Simulation summary

PBEsol+SOC gives Fe4CoSn2 intermetallic (space group R-3m) (P = 12 GPa) a calculated band gap of 0.00 eV.
mBEEF gives FePb2C6P6 (space group P-3) a calculated band gap of 1.01 eV.